Simulation summary

r2SCAN+D3(BJ)-ATM gives an As_{Si} center in strontium iridium silicide SrIrSi (P2₁3) (1 in 8) a density of states within about 0.4 eV of the Fermi level of 0.528 states/eV per atom. HSE06 hybrid DFT predicts that Ba2Pd4InSn3 (P-4m2) has a density of states within about 0.4 eV of the Fermi level of 0.499 states/eV per atom.